r²SCAN run on NiVF6 in No. 148 finished: G-modulus = 34 GPa, Young modulus = 77 GPa